We ran r²SCAN on Sn₃Ni₂ [P3̄m1, no. 164] and found that its formation energy from the elements is 0.00 eV per atom.
When Zr₆C₃N [C2, no. 5] is calculated with GGA-PBEsol, the formation energy from the elements is -1.00 eV per atom.
We ran SevenNet-0 (machine-learned potential) on Mg2ZnS2Te [P3m1] and found that its formation energy from the elements is -0.91 eV per atom.
When Al₂CoIr₂FeSc₂ [P4̄m2, no. 115] is calculated with GGA-PBEsol, the formation energy from the elements is -0.68 eV per atom.
When MnCs₂Br₄ [I4/mmm, no. 139] is calculated with r2SCAN+rVV10 (remark: not the ground state), the formation energy from the elements is -1.92 eV per atom.
We ran MACE-MPA-0 (machine-learned potential) on Pd₅Mn₃ [P2/m, no. 10] and found that its formation energy from the elements is -0.27 eV per atom.
When Cd₅SSeTe₃ [R3m, no. 160] is calculated with MACE-MPA-0 (machine-learned potential), the formation energy from the elements is -0.52 eV per atom.
We ran r2SCAN+rVV10 on Pb₃SeO₆ [R3̄, no. 148] and found that its formation energy from the elements is -1.10 eV per atom.